DFT results

Ba2Mg3Ag2 [#12] by r²SCAN → modulus of rigidity (G) 14.5 GPa, modulus of elasticity in tension 37.2 GPa, lateral contraction ratio ν 0.28, D_calc 4.45 g/cc, hydrostatic bulk modulus 28.2 GPa, universal elastic anisotropy index 0.57